First-principles data

Compound, Space group, System, Functional, Remark, Reciprocal of the direction-averaged inverse hole effective mass [mₑ]
Cu2InAlO4, "C2/m, No. 12", biaxially strained by +0.5% in the (001) plane, DFT-PBEsol, doubtful, 2.982
Pb4Zr2Sb2O13, Imm2, at 3 GPa, GLLB-SC, doubtful, 1.228